Simulation summary

cubic Mn7CaO12 / r2SCAN+U / real permittivity ε′ at 633 nm 2.3 / ε_2 at 633 nm 2.7
Pt2Sr3Sb3 (space group Cmcm, #63) / r2SCAN+rVV10 / real permittivity ε′ at 633 nm 5.6 / ε_2 at 633 nm 14